First-principles data

reaction Mo(PhEt)2* → Mo(cyclo[C(CHCH3)CHCHCHCHCH])(PhEt)* + H* on Mo(110) precovered with 0.6 PhEt per nm², 1.75 nm² cell, PhEt: ethylbenzene | harmonic transition-state theory on rev-vdW-DF2 (remark: this method missed its lab check on clean surfaces' barriers; may be too fast, as any rise to the separated fragments isn't counted) | log10 of the rate constant of the forward reaction in s⁻¹ at 200 °C: 10.6 | log10 of the rate constant of the forward reaction in s⁻¹ at 300 °C: 11.1 | log10 of the rate constant of the forward reaction in s⁻¹ at 400 °C: 11.5
decomposition of surface-bound CCHCHCHCC to surface-bound CCCHCHCC and hydrogen adatom on Rh(100) | harmonic transition-state theory on rev-vdW-DF2 (remark: this method missed its lab check on barriers) | log10 of the rate constant of the forward reaction in s⁻¹ at 200 °C: 8.7 | log10 of the rate constant of the forward reaction in s⁻¹ at 300 °C: 9.4 | log10 of the rate constant of the forward reaction in s⁻¹ at 400 °C: 9.9 | log10(k_rev/s⁻¹) at 300 °C, per site at unit coverages: 7.0
Ti(CH3)2* + H* → Ti(CH3)* + CH4* on Si/Ti-terminated C54-type TiSi2(131) (a < b < c setting) | harmonic transition-state theory on r2SCAN+rVV10//rev-vdW-DF2 (remark: the same calculation in rev-vdW-DF2 missed its lab check on barriers; the saddle is only one stage's, and another may be higher; DFT didn't follow the whole path) | log10 of the forward rate constant in site⁻¹ s⁻¹ at 200 °C and unit coverages: -2.2 | log10 of the forward rate constant in site⁻¹ s⁻¹ at 300 °C and unit coverages: 0.6 | log10 of the forward rate constant in site⁻¹ s⁻¹ at 400 °C and unit coverages: 2.5 | log10(k_rev/s⁻¹) at 300 °C, per site at unit coverages: 5.2
SiHBr2* → SiBr2* + H* on the Si-terminated Mo5Si3(110) surface | harmonic transition-state theory on optB88-vdW//rev-vdW-DF2 (remark: the same calculation in rev-vdW-DF2 missed its lab check on barriers) | log10 of the rate constant of the forward reaction in s⁻¹ at 200 °C: 6.3 | log10 of the rate constant of the forward reaction in s⁻¹ at 300 °C: 7.5 | log10 of the rate constant of the forward reaction in s⁻¹ at 400 °C: 8.4 | log10(k_rev/s⁻¹) at 300 °C, per site at unit coverages: 5.9
reaction CCC* → C2* + C* on Al-terminated D023-ZrAl3(110) | harmonic transition-state theory on rev-vdW-DF2 (remark: this method missed its lab check on barriers; the surface itself rearranges) | log10 of the rate constant of the forward reaction in s⁻¹ at 200 °C: -9.4 | log10 of the rate constant of the forward reaction in s⁻¹ at 300 °C: -5.4 | log10 of the rate constant of the forward reaction in s⁻¹ at 400 °C: -2.6 | log10(k_rev/s⁻¹) at 300 °C, per site at unit coverages: 6.0
reaction Ru(Me-amd)2(CO)2* → Ru(Me-amd)2(CO)* + CO* on Ru(10-15) precovered with 5.9 CH3 per nm², 1.69 nm² cell, Me-amd: N,N'-dimethylacetamidinate | harmonic transition-state theory on RPBE//rev-vdW-DF2 (remark: the layer rearranges into a higher form than its reference, and a lower one may exist; the saddle has no imaginary mode on a rigid slab; the search may have missed a lower arrangement of the layer; may be too fast, as any rise to the separated fragments isn't counted; the reactant is unbound in this method, so this means little) | log10 of the rate constant of the forward reaction in s⁻¹ at 200 °C: 8.1 | log10 of the rate constant of the forward reaction in s⁻¹ at 300 °C: 8.9 | log10 of the rate constant of the forward reaction in s⁻¹ at 400 °C: 9.5
dissociation of adsorbed CH2CN into adsorbed CHCN and H on Ni/Si-terminated NiSi(010) (b < a < c setting) | harmonic transition-state theory on r2SCAN+rVV10//rev-vdW-DF2 (remark: the same calculation in rev-vdW-DF2 missed its lab check on barriers) | log10 of the rate constant of the forward reaction in s⁻¹ at 200 °C: 2.2 | log10 of the rate constant of the forward reaction in s⁻¹ at 300 °C: 4.2 | log10 of the rate constant of the forward reaction in s⁻¹ at 400 °C: 5.7 | log10(k_rev/s⁻¹) at 300 °C, per site at unit coverages: 4.8
the reaction Al(C2H5)I* → Al(C2H5)* + I* on Al/Cu-terminated θ-CuAl2(101) | harmonic transition-state theory on r2SCAN+rVV10//rev-vdW-DF2 (remark: the same calculation in rev-vdW-DF2 missed its lab check on barriers) | log10 of the rate constant of the forward reaction in s⁻¹ at 200 °C: 10.3 | log10 of the rate constant of the forward reaction in s⁻¹ at 300 °C: 10.6 | log10 of the rate constant of the forward reaction in s⁻¹ at 400 °C: 10.9 | log10(k_rev/s⁻¹) at 300 °C, per site at unit coverages: 8.1
the reaction Hf(NH)F3* → Hf(NH)F2* + F* on Hf/N-terminated HfN(100) | harmonic transition-state theory on optB88-vdW//rev-vdW-DF2 (remark: the same calculation in rev-vdW-DF2 missed its lab check on barriers) | log10 of the rate constant of the forward reaction in s⁻¹ at 200 °C: -0.6 | log10 of the rate constant of the forward reaction in s⁻¹ at 300 °C: 1.9 | log10 of the rate constant of the forward reaction in s⁻¹ at 400 °C: 3.7 | log10(k_rev/s⁻¹) at 300 °C, per site at unit coverages: 6.4
the reaction SiH2Cl2* → SiHCl2* + H* on Si-terminated NbSi2(10-12) precovered with 3.9 N(CH3)2 per nm², 1.53 nm² cell | harmonic transition-state theory on r2SCAN+rVV10//rev-vdW-DF2 (remark: the same calculation in rev-vdW-DF2 missed its lab check on clean surfaces' barriers; an adsorbed state may be short-lived; it may split as it lands; the surface itself rearranges; the layer rearranges into a higher form than its reference, and a lower one may exist; getting through the layer probably has a higher barrier) | log10 of the rate constant of the forward reaction in s⁻¹ at 200 °C: 10.7 | log10 of the rate constant of the forward reaction in s⁻¹ at 300 °C: 10.8 | log10 of the rate constant of the forward reaction in s⁻¹ at 400 °C: 10.9
reaction CNH* → NH* + C* on Al/Cu-terminated η2-CuAl(001) (axes b < c < a) | harmonic transition-state theory on r2SCAN+rVV10//rev-vdW-DF2 (remark: the same calculation in rev-vdW-DF2 missed its lab check on barriers; the surface itself rearranges) | log10 of the rate constant of the forward reaction in s⁻¹ at 200 °C: -0.3 | log10 of the rate constant of the forward reaction in s⁻¹ at 300 °C: 2.0 | log10 of the rate constant of the forward reaction in s⁻¹ at 400 °C: 3.7 | log10(k_rev/s⁻¹) at 300 °C, per site at unit coverages: 0.7
reaction Ni(EtCp)2* → Ni(EtCp)* + (EtCp)* on Al/Ni-terminated NiAl(110) precovered with 4.9 C2H5 per nm², 1.64 nm² cell | harmonic transition-state theory on rev-vdW-DF2 (remark: this method missed its lab check on clean surfaces' barriers; only an estimate, as no saddle converged; may be too fast, as any rise to the separated fragments isn't counted) | log10 of the rate constant of the forward reaction in s⁻¹ at 200 °C: -6.1 | log10 of the rate constant of the forward reaction in s⁻¹ at 300 °C: -2.9 | log10 of the rate constant of the forward reaction in s⁻¹ at 400 °C: -0.7 | base-10 logarithm of the reaction probability per incident gas molecule at 300 °C, if not blocked by the layer: -15.2
splitting of AlH(CH3)Cl* into AlHCl* and CH3* on the Ni2Al3(10-11) surface with aluminum as the outermost layer | harmonic transition-state theory on RPBE//rev-vdW-DF2 | log10 of the rate constant of the forward reaction in s⁻¹ at 200 °C: 1.8 | log10 of the rate constant of the forward reaction in s⁻¹ at 300 °C: 3.7 | log10 of the rate constant of the forward reaction in s⁻¹ at 400 °C: 5.1 | log10(k_rev/s⁻¹) at 300 °C, per site at unit coverages: 2.9 | log₁₀ of the surface reaction probability per collision from the gas phase at 300 °C: -0.1
surface reaction SiH4* → SiH3* + H* over PtSi(011), Si-terminated, axes b < a < c, with a preadsorbed Cl density of 6.3 per nm², 1.58 nm² cell | harmonic transition-state theory on rev-vdW-DF2 (remark: this method missed its lab check on clean surfaces' barriers; the surface itself rearranges) | log10 of the rate constant of the forward reaction in s⁻¹ at 200 °C: 6.1 | log10 of the rate constant of the forward reaction in s⁻¹ at 300 °C: 6.8 | log10 of the rate constant of the forward reaction in s⁻¹ at 400 °C: 7.4 | log10(k_rev/s⁻¹) at 300 °C, per site at unit coverages: 7.9 | base-10 logarithm of the reaction probability per incident gas molecule at 300 °C, if not blocked by the layer: -5.9
elementary step Al(CH3)2Cl* → Al(CH3)Cl* + CH3* on CoAl(110) (Al/Co termination) precovered with 6.6 Cl per nm², 0.91 nm² cell | harmonic transition-state theory on RPBE//rev-vdW-DF2 (remark: an adsorbed state may be short-lived; may include the slab's own magnetism; the program warned about an electronic state; the layer rearranges into a higher form than its reference, and a lower one may exist; may be too fast, as any rise to the separated fragments isn't counted; the reactant is unbound in this method, so this means little) | log10 of the rate constant of the forward reaction in s⁻¹ at 200 °C: 8.1 | log10 of the rate constant of the forward reaction in s⁻¹ at 300 °C: 8.8 | log10 of the rate constant of the forward reaction in s⁻¹ at 400 °C: 9.3
1-dimethylamino-2-propoxide (dmap*) + HCOOH* → 1-dimethylamino-2-propanol (Hdmap*) + HCOO* on Ni(111), Hdmap: 1-dimethylamino-2-propanol, dmap: 1-dimethylamino-2-propoxide | harmonic transition-state theory on RPBE//rev-vdW-DF2 (remark: no saddle was found on the path) | log10 of the forward rate constant in site⁻¹ s⁻¹ at 200 °C and unit coverages: 5.7 | log10 of the forward rate constant in site⁻¹ s⁻¹ at 300 °C and unit coverages: 7.0 | log10 of the forward rate constant in site⁻¹ s⁻¹ at 400 °C and unit coverages: 7.9 | log10(k_rev/s⁻¹) at 300 °C, per site at unit coverages: 5.8
reaction AlH2(Me-amd)* → AlH(Me-amd)* + H* on Co(0001), Me-amd: N,N'-dimethylacetamidinate | harmonic transition-state theory on optB88-vdW//rev-vdW-DF2 (remark: the same calculation in rev-vdW-DF2 missed its lab check on barriers; the barrier may be too low, as DFT didn't follow the whole path) | log10 of the rate constant of the forward reaction in s⁻¹ at 200 °C: 12.1 | log10 of the rate constant of the forward reaction in s⁻¹ at 300 °C: 12.3 | log10 of the rate constant of the forward reaction in s⁻¹ at 400 °C: 12.5 | log10(k_rev/s⁻¹) at 300 °C, per site at unit coverages: 3.9 | log₁₀ of the surface reaction probability per collision from the gas phase at 300 °C: 0.0
the reaction CH2CNCCH* → CHCN* + CH2C* on Co/Si-terminated CoSi2(110) | harmonic transition-state theory on rev-vdW-DF2 (remark: this method missed its lab check on barriers; the barrier may be far too high, as the path may not begin at the reactant's lowest pose) | log10 of the rate constant of the forward reaction in s⁻¹ at 200 °C: -2.3 | log10 of the rate constant of the forward reaction in s⁻¹ at 300 °C: 0.6 | log10 of the rate constant of the forward reaction in s⁻¹ at 400 °C: 2.6 | log10(k_rev/s⁻¹) at 300 °C, per site at unit coverages: 2.4 | log₁₀ of the surface reaction probability per collision from the gas phase at 300 °C: 0.0
elementary step NH2* → NH* + H* on NH-precovered Ir(111) (7.8 NH/nm²), 1.03 nm² cell | harmonic transition-state theory on rev-vdW-DF2 (remark: this method missed its lab check on clean surfaces' barriers; the layer has a lower arrangement that the search missed; the barrier may be far too high, as the path may not begin at the reactant's lowest pose; the barrier may be too low, as DFT didn't follow the whole path) | log10 of the rate constant of the forward reaction in s⁻¹ at 200 °C: -3.3 | log10 of the rate constant of the forward reaction in s⁻¹ at 300 °C: -0.6 | log10 of the rate constant of the forward reaction in s⁻¹ at 400 °C: 1.3 | log10(k_rev/s⁻¹) at 300 °C, per site at unit coverages: 2.8
the reaction Ti(cyclo[CCHCHCHCH])(Cp)* → Ti(Cp)* + cyclo[CCHCHCHCH]* on Si/Ti-terminated Ti5Si3(0001) | harmonic transition-state theory on RPBE//rev-vdW-DF2 (remark: the program warned about an electronic state; an adsorbate's ring lies on the surface, and has nearly left its metal; the path may rise further; only an estimate, as no saddle converged) | log10 of the rate constant of the forward reaction in s⁻¹ at 200 °C: 2.9 | log10 of the rate constant of the forward reaction in s⁻¹ at 300 °C: 4.5 | log10 of the rate constant of the forward reaction in s⁻¹ at 400 °C: 5.7
reaction NiCp(NO)* → Ni(Cp)* + NO* on Si-terminated NiSi2(111) precovered with 7.8 Cl per nm², 1.15 nm² cell | harmonic transition-state theory on r2SCAN+rVV10//rev-vdW-DF2 (remark: the same calculation in rev-vdW-DF2 missed its lab check on clean surfaces' barriers; an adsorbed state may be short-lived; the surface itself rearranges; the layer rearranges into a higher form than its reference, and a lower one may exist; only an estimate, as no saddle converged; may be too fast, as any rise to the separated fragments isn't counted) | log10 of the rate constant of the forward reaction in s⁻¹ at 200 °C: 1.4 | log10 of the rate constant of the forward reaction in s⁻¹ at 300 °C: 2.9 | log10 of the rate constant of the forward reaction in s⁻¹ at 400 °C: 4.0
reaction Ta(NH2)(Cp)* → Ta(NH2)* + (Cp)* on N-terminated ε-TaN(10-11) | harmonic transition-state theory on r2SCAN+rVV10//rev-vdW-DF2 (remark: the same calculation in rev-vdW-DF2 missed its lab check on barriers; the saddle has no imaginary mode on a rigid slab; the surface itself rearranges) | log10 of the rate constant of the forward reaction in s⁻¹ at 200 °C: -13.9 | log10 of the rate constant of the forward reaction in s⁻¹ at 300 °C: -9.1 | log10 of the rate constant of the forward reaction in s⁻¹ at 400 °C: -5.8 | log10(k_rev/s⁻¹) at 300 °C, per site at unit coverages: -2.8
elementary step cyclo[C(CH2O)CHCHCHCH]* + O* -> cyclo[C(CHO)CHCHCHCH]* + OH* on the Pt(111) surface | harmonic transition-state theory on r2SCAN+rVV10//rev-vdW-DF2 (remark: the same calculation in rev-vdW-DF2 missed its lab check on barriers) | log10 of the forward rate constant in site⁻¹ s⁻¹ at 200 °C and unit coverages: -0.2 | log10 of the forward rate constant in site⁻¹ s⁻¹ at 300 °C and unit coverages: 2.2 | log10 of the forward rate constant in site⁻¹ s⁻¹ at 400 °C and unit coverages: 3.8 | log10(k_rev/s⁻¹) at 300 °C, per site at unit coverages: -2.5
reaction TiCl4* → TiCl3* + Cl* on Al-terminated Al3Ti(110) precovered with 5.7 C2H5 per nm², 1.4 nm² cell | harmonic transition-state theory on r2SCAN+rVV10//rev-vdW-DF2 (remark: the same calculation in rev-vdW-DF2 missed its lab check on clean surfaces' barriers; the program warned about an electronic state; the layer rearranges into a higher form than its reference, and a lower one may exist; only an estimate, as no saddle converged; may be too fast, as any rise to the separated fragments isn't counted) | log10 of the rate constant of the forward reaction in s⁻¹ at 200 °C: 2.2 | log10 of the rate constant of the forward reaction in s⁻¹ at 300 °C: 4.1 | log10 of the rate constant of the forward reaction in s⁻¹ at 400 °C: 5.4 | base-10 logarithm of the reaction probability per incident gas molecule at 300 °C, if not blocked by the layer: -8.7
Si2Cl6* → 2 SiCl3* over F-covered, Si-terminated TaSi2(10-12) at an F density of 15.7 nm⁻², 1.53 nm² cell | harmonic transition-state theory on rev-vdW-DF2 (remark: this method missed its lab check on clean surfaces' barriers; the surface itself rearranges; the layer rearranges into a lower form than its reference; the layer has a lower arrangement that the search missed; the barrier may be far too high, as the path may not begin at the reactant's lowest pose; counts from the reactant's rearranged layer; the top may be too high, as its layer is in a higher form than the reactant's; the search may have missed a lower arrangement of the layer; may include a further rebuilding of the surface; may be too fast, as any rise to the separated fragments isn't counted; further bonds break past the saddle) | log10 of the rate constant of the forward reaction in s⁻¹ at 200 °C: -31.8 | log10 of the rate constant of the forward reaction in s⁻¹ at 300 °C: -24.1 | log10 of the rate constant of the forward reaction in s⁻¹ at 400 °C: -18.6